Calculated properties

Crystal	Symmetry	System	Method	Result
Zn4S3Te	R3m, No. 160	(11-20) surface, 9.8 Å slab	DFT (PBEsol)	electron affinity (EA) 3.7 eV
ScSbS3	P21/m, No. 11	-	PET-OMat-S+D3(BJ) (machine-learned potential)	V/N 23 Å³ per atom
In2GeSTe2	P3m1, No. 156	neutral Te antisite on the S site, 24-atom simulation cell	r2SCAN meta-GGA	average outward breathing displacement of the defect's nearest neighbours 0.110 Å; maximum host-atom displacement 0.190 Å
MgRh2Al	P4/mmm, No. 123	-	optB88-vdW	density of states within about 0.4 eV of the Fermi energy 0.310 states/eV per atom